formula, space group, method, remark, bulk modulus [GPa]
In6P3As2Sb, P-4m2, PET-MAD-S 1.6 (machine-learned potential), -, 58
trigonal SrFe2F6, "P-31m, trigonal", PET-OMat-S (machine-learned potential), doubtful: it relaxed to a cell whose proportions differ from the given one's by over 8%, 62
rhombohedral Mg2HfGeSe6, "R3, rhombohedral", DFT-PBEsol, -, 62
tetragonal Ba2WO4, "I4/mmm, tetragonal", DFT-r2SCAN, -, 136
monoclinic Cu3ScAl2O6, "C2/m, monoclinic", PET-OMAD-S (machine-learned potential), -, 165
Ga3AlN3P, P3m1, DFT-PBEsol, -, 142
tetragonal AlGa2PBi2, "I-4m2, tetragonal", DFT-PBEsol, -, 51
trigonal FeCo4Ni, "P3m1, trigonal", DFT-PBEsol, -, 217
HfTiNbN3, I4mm, MACE-MPA-0 (machine-learned potential), -, 269
AgCuCdSnSe4, I-4, PET-OMat-S (machine-learned potential), -, 48
monoclinic Mg4NbBiN6, "Cm, monoclinic", DFT-PBEsol, -, 116
cubic MgY2Ag, "Fm-3m, cubic", PET-OMat-S (machine-learned potential), -, 50
orthorhombic Ca2Co2AgAuGe4, "C222, orthorhombic", DFT-PBEsol, not the ground state, 92
monoclinic Y6Pt3AlGa2, "C2, monoclinic", PET-OMat-S (machine-learned potential), -, 78
orthorhombic HfCu3Se2S2, "Cmm2, orthorhombic", PET-MAD-S 1.6 (machine-learned potential), -, 33
monoclinic Ca4CdCuO6, "C2/m, monoclinic", DFT-PBEsol, -, 111